Hf₄SeS₃Te₄ [No. 8] by TM (remark: doubtful: it includes the strain energy of another functional's geometry) => energy of formation -1.2 eV per atom
ZrFeCo [No. 74] by DFT-r2SCAN => energy of formation -0.2 eV per atom
RbMgAuTe₂ [No. 67] by MS2 (remark: doubtful: it includes the strain energy of another functional's geometry) => energy of formation -0.8 eV per atom
La₆Bi₃PSe₂ [No. 12] by DFT-HSE06 => energy of formation -1.7 eV per atom
Mg5Pt3 [Cmmm] by DFT-PBEsol => energy of formation -0.6 eV per atom
Mn₆GaSn [No. 123] by MACE-MPA-0 (machine-learned potential) (remark: not the ground state) => energy of formation 0.0 eV per atom
Au₂ScInS₄ [No. 17] by optPBE-vdW (remark: doubtful: it includes the strain energy of another functional's geometry) => energy of formation -0.7 eV per atom
Si₆S₅ [No. 12] by DFT-PBEsol => energy of formation 0.0 eV per atom
Ca₂Au₅Al₂ [No. 123] by optPBE-vdW => energy of formation -0.6 eV per atom
AuCu3-type ScGa₃ by DFT (LDA) => energy of formation -0.6 eV per atom
ordered Sb₂Se₁.₅Te₁.₅ [No. 166] by DFT (LDA) (remark: doubtful: it includes the strain energy of another functional's geometry) => energy of formation -0.2 eV per atom
As₄Se₂S₃ [No. 15] by HSE06+D3(BJ) (remark: doubtful: it includes the strain energy of another functional's geometry) => energy of formation -0.1 eV per atom
Zr₃Ta₃Ir₂ [No. 25] by DFT (LDA) (remark: doubtful: it includes the strain energy of another functional's geometry) => energy of formation -0.4 eV per atom
MgMn4S3Se2 [R3m] by DFT-r2SCAN (remark: not the ground state) => energy of formation -1.1 eV per atom
Cd₃SbI₃ [No. 221] by DFT-PBEsol => energy of formation -0.4 eV per atom
RuPd₃Ni₂Si₃ [No. 38] by rVV10 (remark: doubtful: it includes the strain energy of another functional's geometry) => energy of formation -0.5 eV per atom
BiSeI [P21/m] by optPBE-vdW => energy of formation -0.6 eV per atom [lab value: BiSeI (Pnma): formation enthalpy = -27.2 kcal/mol (vapour pressure measurement)]
ZrCo6Pb4Si2 [P-6m2] by DFT-r2SCAN (remark: doubtful: it includes the strain energy of another functional's geometry) => energy of formation 0.3 eV per atom
Sn₃Si₄C₂Ge₅ [No. 160] by rSCAN (remark: doubtful: it includes the strain energy of another functional's geometry) => energy of formation 0.4 eV per atom
Ce₂PdPt₅Al₄ [No. 65] by DFT-HSE06 (remark: doubtful) => energy of formation -1.3 eV per atom
AlB₂N₂P [No. 156] by OFR2 (remark: doubtful: it includes the strain energy of another functional's geometry) => energy of formation -0.7 eV per atom
Hf₂Ta₇C₆ [No. 1] by r2SCAN+SOC (remark: doubtful: it includes the strain energy of another functional's geometry) => energy of formation -0.8 eV per atom
La₃Cu [No. 44] by DFT-PBEsol => energy of formation 0.0 eV per atom
Li₆Si [No. 166] by DFT (LDA) => energy of formation -0.2 eV per atom
BaAg2SnTeS2Se [P1] by DFT (LDA) (remark: doubtful: it includes the strain energy of another functional's geometry) => energy of formation -0.7 eV per atom
BaLi₄As₂ [No. 166] by DFT-HSE06 => energy of formation -1.0 eV per atom
Al4NAsSb2 [P3m1] by OFR2 (remark: doubtful: it includes the strain energy of another functional's geometry) => energy of formation -0.2 eV per atom
LiZn₂AlSe₄ [No. 82] by DFT-PBEsol => energy of formation -0.9 eV per atom
dinickel silicide [No. 225] by DFT-PBEsol => energy of formation -0.4 eV per atom [lab value: Ni2Si (anti-PbCl2 type, low-temperature form, Pnma): formation enthalpy = -132 kJ/mol (298 K)]
Mn₅Fe₂Pt₃ [No. 123] by DFT-HSE06 (remark: doubtful: it includes the strain energy of another functional's geometry) => energy of formation -0.1 eV per atom
FeRh₇ [No. 139] by PET-OMat-S (machine-learned potential) => energy of formation 0.0 eV per atom
Na₄Cu₂I₅Cl [No. 12] by SevenNet-l3i5 (machine-learned potential) => energy of formation -1.0 eV per atom